When a Ga3N2P(11-20) slab (P3m1) (6.8 Å film) is calculated with r²SCAN+D3(BJ)-ATM, the ionization potential is 5.4 eV.
When a neutral sulfur monovacancy (6-fold site) in a sheet of Bi2CaS4 (28-atom cell) is calculated with HSE06 (remark: doubtful), the ionization potential is 5.4 eV.
When the (001) surface of LiYF4 (I41/a) (13.3 Å film) is calculated with HISS, the ionization potential is 11.2 eV.
When a GaIn2Sb3(010) slab (Imm2) (6.8 Å film) is calculated with LDA, the ionization potential is 4.6 eV.